According to r2SCANh, Cd5MgTe5S (space group Cm) (on the lattice of Ca5MgTe5S) has a theoretical band gap of 1.1 eV.

At the optB88-vdW level, scandium bismuth selenide (Sc₅BiSe₄) (space group Immm, no. 71) (+0.5% biaxial strain parallel to (001)) shows a near-Fermi-level density of states (DOS, window half-width ≈ 0.2 eV) of 0.594 states/eV per atom.

At the CHGNet 0.3.0 (machine-learned potential) level, the Ru-Mo compound RuMo₃ (space group P2₁/m, no. 11) (at 6 gigapascals) (remark: doubtful: it relaxed to a cell whose proportions differ from the given one's by over 8%) shows an average volume per atom of 15 Å3/atom.

According to HSE06@PBE, TlLiGeF₆ (space group F4̄3m, no. 216) has a theoretical minimum direct energy gap of 5.948 eV.

At the optB86b-vdW level, YB12 (space group Fm-3m) shows an E_form of -0.3 eV/atom.

At the M06-SX level, AgSe₂O₅ (space group C2/c, no. 15) ((001) biaxial strain, ε∥ = -4.5%, ε⊥ = 0) shows a theoretical band gap of 0.0 eV.

At the rev-vdW-DF2 level, the Y-Cu-Pb compound YCuPb (space group P6₃/mmc, no. 194) shows an average volume per atom of 22 Å3/atom.

At the PET-OMAD-S (machine-learned potential) level, Zr₂SiC (space group P6₃/mmc, no. 194) shows an average volume per atom of 16 Å3/atom.

According to HSE, Bi₂PbTe₂Se₂ (space group P2/m, no. 10) (under uniaxial strain of -1.5% in the [100] direction) has a theoretical band gap of 0.7 eV.

At the GGA-PBEsol level, InB2NAsP (space group Pm) shows a median photon energy hν for optical transitions of 4.911 eV.

According to LDA, Fe2AgGa3 (space group P4/mmm) (no spin) (remark: doubtful: it includes the strain energy of another functional's geometry) has an E − EFM (reference started ferromagnetic) of 2.42 meV per Fe atom.

According to SevenNet-l3i5 (machine-learned potential), GdLi2Au3 (space group P4/mmm) has a lowest ω_opt(Γ) (< 0 if imaginary) of 44.34 cm⁻¹.

According to r²SCAN, Bi₄Ca₄O₈IBr₃ (space group Cm, no. 8) ((010) biaxial strain, ε∥ = -1.5%, ε⊥ = 0) has an average distance from each atom to its closest neighbor of 2.471 Å, a shortest center-to-vertex distance in the Ca coordination polyhedron of 2.309 Å and a largest Ca–ligand distance in the first coordination shell of 2.327 Å.

According to HSE, InGaS3 (space group P61) (-3% uniaxial strain along [0001]) has a mean strain normal to the load axis of 0.907 %.

At the WC level, C₁₃H₆S₁₂ (space group P1̄, no. 2) (at 0.5 gigapascals) shows an effective mass of electrons of 2.38 m_e.

At the N12 level, BaP2O6 (space group C2/c) (on the lattice of BaAs2O6) shows a theoretical band gap of 4.7 eV.